Computed values

formula & symmetry & functional & result \\
\hline
Sr3SSe2 & P-3m1 & DFT (LDA) & elastic stiffness c13 37.13 GPa; elastic stiffness c33 83.89 GPa; elastic stiffness c44 43.91 GPa; Voigt-Reuss-Hill Poisson ratio ν_VRH 0.241; longitudinal sound velocity v_l (polycrystalline) 4.631 km s⁻¹; polycrystalline transverse sound velocity 2.704 km s⁻¹ \\
lutetium gold oxide LuAuO2 & P63/mmc & DFT-PBEsol & elastic stiffness c13 109.8 GPa; elastic stiffness c33 324.1 GPa; elastic stiffness c44 9.98 GPa; Voigt-Reuss-Hill Poisson ratio ν_VRH 0.391 \\
CaPd2Sn intermetallic & R-3m & DFT-PBEsol & elastic stiffness c13 23.32 GPa; elastic stiffness c33 32.67 GPa; elastic stiffness c44 24.89 GPa; Voigt-Reuss-Hill Poisson ratio ν_VRH 0.247; longitudinal sound velocity v_l (polycrystalline) 3.476 km s⁻¹; polycrystalline transverse sound velocity 2.015 km s⁻¹ \\
rubidium gold iodide Rb2AuI & P4/mmm & BEEF-vdW & elastic stiffness c13 4.88 GPa; elastic stiffness c33 24.28 GPa; elastic stiffness c44 5.08 GPa; Voigt-Reuss-Hill Poisson ratio ν_VRH 0.256; longitudinal sound velocity v_l (polycrystalline) 2.073 km s⁻¹; polycrystalline transverse sound velocity 1.188 km s⁻¹ \\
SrMgCuZn intermetallic & R3m & DFT-PBEsol & elastic stiffness c13 17.80 GPa; elastic stiffness c33 49.52 GPa; elastic stiffness c44 11.66 GPa; directionally averaged bare plasma frequency 5.500 eV; bare in-plane plasma frequency ω_p,ab 5.936 eV; c-axis Drude plasma frequency 4.502 eV \\
Ti2SbS & R3m & DFT-PBEsol & elastic stiffness c13 94.50 GPa; elastic stiffness c33 209.5 GPa; elastic stiffness c44 94.49 GPa; directionally averaged bare plasma frequency 4.124 eV; bare in-plane plasma frequency ω_p,ab 4.124 eV; c-axis Drude plasma frequency 4.125 eV \\
NaCa2AsO & P4/mmm & DFT-PBEsol & elastic stiffness c13 19.99 GPa; elastic stiffness c33 132.9 GPa; elastic stiffness c44 40.88 GPa; Voigt-Reuss-Hill Poisson ratio ν_VRH 0.190; longitudinal sound velocity v_l (polycrystalline) 6.152 km s⁻¹; polycrystalline transverse sound velocity 3.808 km s⁻¹ \\
Mg2Zn3STe4 & R3m & DFT-PBEsol & elastic stiffness c13 29.70 GPa; elastic stiffness c33 88.22 GPa; elastic stiffness c44 13.07 GPa; Voigt-Reuss-Hill Poisson ratio ν_VRH 0.336; longitudinal sound velocity v_l (polycrystalline) 3.821 km s⁻¹; polycrystalline transverse sound velocity 1.900 km s⁻¹ \\
KLi4NBr2 & R-3m & DFT-HSE06 & elastic stiffness c13 15.54 GPa; elastic stiffness c33 66.17 GPa; elastic stiffness c44 21.72 GPa; Voigt-Reuss-Hill Poisson ratio ν_VRH 0.269; longitudinal sound velocity v_l (polycrystalline) 4.372 km s⁻¹; polycrystalline transverse sound velocity 2.459 km s⁻¹ \\
YTiZr & P3m1 & DFT-PBEsol & elastic stiffness c13 38.79 GPa; elastic stiffness c33 132.1 GPa; elastic stiffness c44 22.18 GPa; directionally averaged bare plasma frequency 3.933 eV; bare in-plane plasma frequency ω_p,ab 4.120 eV; c-axis Drude plasma frequency 3.530 eV \\
FePtAl2 intermetallic & P4/mmm & DFT-PBEsol & elastic stiffness c13 146.8 GPa; elastic stiffness c33 332.4 GPa; elastic stiffness c44 120.0 GPa; Voigt-Reuss-Hill Poisson ratio ν_VRH 0.298; longitudinal sound velocity v_l (polycrystalline) 5.722 km s⁻¹; polycrystalline transverse sound velocity 3.068 km s⁻¹ \\
BaCa2Bi2 intermetallic & P-3m1 & DFT-r2SCAN & elastic stiffness c13 19.09 GPa; elastic stiffness c33 40.16 GPa; elastic stiffness c44 23.01 GPa; Voigt-Reuss-Hill Poisson ratio ν_VRH 0.254; longitudinal sound velocity v_l (polycrystalline) 3.175 km s⁻¹; polycrystalline transverse sound velocity 1.823 km s⁻¹ \\
Ca2GaSn intermetallic & P4/mmm & DFT-PBEsol & elastic stiffness c13 37.97 GPa; elastic stiffness c33 46.81 GPa; elastic stiffness c44 36.79 GPa; Voigt-Reuss-Hill Poisson ratio ν_VRH 0.300; longitudinal sound velocity v_l (polycrystalline) 3.884 km s⁻¹; polycrystalline transverse sound velocity 2.075 km s⁻¹ \\
cesium strontium arsenide CsSrAs & P4/nmm & BEEF-vdW & elastic stiffness c13 10.87 GPa; elastic stiffness c33 27.43 GPa; elastic stiffness c44 3.74 GPa; Voigt-Reuss-Hill Poisson ratio ν_VRH 0.297; longitudinal sound velocity v_l (polycrystalline) 2.640 km s⁻¹; polycrystalline transverse sound velocity 1.418 km s⁻¹ \\
V2Co3 intermetallic & I4/mmm & DFT-PBEsol & elastic stiffness c13 182.4 GPa; elastic stiffness c33 375.8 GPa; elastic stiffness c44 114.6 GPa; maximum site-projected spin moment 1.125 μB; Voigt-Reuss-Hill Poisson ratio ν_VRH 0.336; longitudinal sound velocity v_l (polycrystalline) 6.530 km s⁻¹ \\
rubidium potassium zinc antimonide RbKZn2Sb2 & P-3m1 & DFT-PBEsol & elastic stiffness c13 7.90 GPa; elastic stiffness c33 31.59 GPa; elastic stiffness c44 12.05 GPa; Voigt-Reuss-Hill Poisson ratio ν_VRH 0.218; longitudinal sound velocity v_l (polycrystalline) 3.494 km s⁻¹; polycrystalline transverse sound velocity 2.099 km s⁻¹ \\
CdZn4S4Se & I-4m2 & DFT-PBEsol & elastic stiffness c13 60.49 GPa; elastic stiffness c33 97.47 GPa; elastic stiffness c44 39.33 GPa; Voigt-Reuss-Hill Poisson ratio ν_VRH 0.324; longitudinal sound velocity v_l (polycrystalline) 4.885 km s⁻¹; polycrystalline transverse sound velocity 2.495 km s⁻¹ \\
Mg2PtPd intermetallic & P4/mmm & HSE12s & elastic stiffness c13 92.95 GPa; elastic stiffness c33 148.4 GPa; elastic stiffness c44 71.67 GPa; Voigt-Reuss-Hill Poisson ratio ν_VRH 0.289; longitudinal sound velocity v_l (polycrystalline) 4.511 km s⁻¹; polycrystalline transverse sound velocity 2.459 km s⁻¹ \\
GaAl5N5As & R3 & DFT-PBEsol & elastic stiffness c13 81.92 GPa; elastic stiffness c33 292.7 GPa; elastic stiffness c44 74.99 GPa; Voigt-Reuss-Hill Poisson ratio ν_VRH 0.269; empirical Vickers hardness estimate 13.10 GPa; longitudinal sound velocity v_l (polycrystalline) 8.319 km s⁻¹ \\
MgZn5S4Se2 & P3m1 & optPBE-vdW & elastic stiffness c13 35.39 GPa; elastic stiffness c33 119.3 GPa; elastic stiffness c44 22.11 GPa; Voigt-Reuss-Hill Poisson ratio ν_VRH 0.308; longitudinal sound velocity v_l (polycrystalline) 4.926 km s⁻¹; polycrystalline transverse sound velocity 2.595 km s⁻¹ \\
Pd2NiGa intermetallic & P4/mmm & DFT-HSE06 & elastic stiffness c13 132.4 GPa; elastic stiffness c33 218.6 GPa; elastic stiffness c44 84.30 GPa; maximum site-projected spin moment 1.097 μB; Voigt-Reuss-Hill Poisson ratio ν_VRH 0.317; longitudinal sound velocity v_l (polycrystalline) 4.997 km s⁻¹ \\
ZrIr2Ga intermetallic & I4/mmm & DFT-PBEsol & elastic stiffness c13 191.4 GPa; elastic stiffness c33 326.4 GPa; elastic stiffness c44 94.26 GPa; Voigt-Reuss-Hill Poisson ratio ν_VRH 0.343; longitudinal sound velocity v_l (polycrystalline) 4.819 km s⁻¹; polycrystalline transverse sound velocity 2.354 km s⁻¹ \\
Hf2AgIn & P4/mmm & HISS & elastic stiffness c13 90.58 GPa; elastic stiffness c33 150.8 GPa; elastic stiffness c44 68.75 GPa; Voigt-Reuss-Hill Poisson ratio ν_VRH 0.321; longitudinal sound velocity v_l (polycrystalline) 3.823 km s⁻¹; polycrystalline transverse sound velocity 1.964 km s⁻¹ \\
CdAlPS & R3m & DFT (LDA) & elastic stiffness c13 51.22 GPa; elastic stiffness c33 147.6 GPa; elastic stiffness c44 28.05 GPa; Voigt-Reuss-Hill Poisson ratio ν_VRH 0.320; longitudinal sound velocity v_l (polycrystalline) 5.606 km s⁻¹; polycrystalline transverse sound velocity 2.882 km s⁻¹ \\
CuSiP2 & P-4m2 & DFT (LDA) & elastic stiffness c13 91.02 GPa; elastic stiffness c33 180.5 GPa; elastic stiffness c44 62.24 GPa; Voigt-Reuss-Hill Poisson ratio ν_VRH 0.329; longitudinal sound velocity v_l (polycrystalline) 6.687 km s⁻¹; polycrystalline transverse sound velocity 3.373 km s⁻¹ \\
ordered Mg0.6Zn0.4Se & I-4m2 & DFT-PBEsol & elastic stiffness c13 46.23 GPa; elastic stiffness c33 71.57 GPa; elastic stiffness c44 24.40 GPa; Voigt-Reuss-Hill Poisson ratio ν_VRH 0.346; longitudinal sound velocity v_l (polycrystalline) 4.418 km s⁻¹; polycrystalline transverse sound velocity 2.145 km s⁻¹ \\
Ba3Se2Te & P-3m1 & SOGGA & elastic stiffness c13 28.90 GPa; elastic stiffness c33 55.57 GPa; elastic stiffness c44 30.73 GPa; Voigt-Reuss-Hill Poisson ratio ν_VRH 0.266; longitudinal sound velocity v_l (polycrystalline) 3.541 km s⁻¹; polycrystalline transverse sound velocity 1.999 km s⁻¹ \\
CaNiCu2 intermetallic & R3m & DFT-PBEsol & elastic stiffness c13 21.81 GPa; elastic stiffness c33 100.8 GPa; elastic stiffness c44 14.91 GPa; Voigt-Reuss-Hill Poisson ratio ν_VRH 0.298; longitudinal sound velocity v_l (polycrystalline) 4.596 km s⁻¹; polycrystalline transverse sound velocity 2.467 km s⁻¹ \\
Al5P2AsN2 & I-4m2 & HISS & elastic stiffness c13 90.22 GPa; elastic stiffness c33 170.9 GPa; elastic stiffness c44 78.03 GPa; Voigt-Reuss-Hill Poisson ratio ν_VRH 0.264; empirical Vickers hardness estimate 10.76 GPa; longitudinal sound velocity v_l (polycrystalline) 8.398 km s⁻¹ \\
yttrium scandium indium nitride YSc2In2N5 & R-3m & DFT-PBEsol & elastic stiffness c13 99.83 GPa; elastic stiffness c33 347.4 GPa; elastic stiffness c44 86.27 GPa; Voigt-Reuss-Hill Poisson ratio ν_VRH 0.263; longitudinal sound velocity v_l (polycrystalline) 7.175 km s⁻¹; polycrystalline transverse sound velocity 4.069 km s⁻¹ \\
ordered ScSb0.5As0.5 & R-3m & DFT-PBEsol & elastic stiffness c13 62.85 GPa; elastic stiffness c33 122.9 GPa; elastic stiffness c44 64.33 GPa; Voigt-Reuss-Hill Poisson ratio ν_VRH 0.269; longitudinal sound velocity v_l (polycrystalline) 5.111 km s⁻¹; polycrystalline transverse sound velocity 2.872 km s⁻¹ \\
ZnSiSe3 & R-3 & DFT-HSE06 & elastic stiffness c13 3.36 GPa; elastic stiffness c33 9.26 GPa; elastic stiffness c44 2.00 GPa; Voigt-Reuss-Hill Poisson ratio ν_VRH 0.273 \\